noncrystalline SiO2 surface with 4.1 OH per 100 Å², etch step (*O)2Si(OH)2 + H2O(g) + H2O(g) → (*O)Si(OH)3 + *OH + H2O(g) (H2O breaking the Si-O back bond, with a second H2O as the proton's relay; once the site has reacted with 1 H2O), initial coordination shell of the reacting Si: 4 O at 1.62, 1.63, 1.63 and 1.64 Å, scissile bond 1.63 Å, supercell area 1.45 nm² | HSE06-D3(BJ)//r2SCAN+rVV10 with a CCSD(T) cluster correction (remark: r2SCAN+rVV10 missed its lab check on barriers; a higher saddle may lie on the way; one patch of a glass that a learned potential made; one site of one small amorphous model; the surface is metastable, as it has a lower form) | barrier height ΔE‡ above the adsorbed pre-reaction complex 1.41 eV | saddle-point energy relative to the separated-reactant asymptote 0.13 eV | transition-state energy relative to the adsorbed products 0.98 eV
clean Si(001)-2x1 with its in-plane lattice constant changed by +1.5%, reaction GeH4(g) → GeH3* + H* (dissociative adsorption) at the two atoms of one dimer (bare Si and bare Si), slab model with a 2.44 nm² lateral cell | HSE06-D3(BJ)//r2SCAN+rVV10 (remark: r2SCAN+rVV10 missed its lab check on barriers) | ΔE‡ (from the adsorbed state) 0.36 eV | ΔE_TS with reactants at infinite separation as reference -0.24 eV | reverse activation energy 2.20 eV | overall energy barrier (largest rise from any state to a later one) 0.36 eV